Q: What does HSE give for BeZn2Te3 [Imm2, #44]?
A: The unit-cell parameter a is 4.214 Å, the b is 12.65 Å, the c-axis length is 5.994 Å, the density is 5.433 g/cm3, the average nearest-neighbor distance ⟨dNN⟩ is 2.516 Å and the min. internuclear distance is 2.439 Å.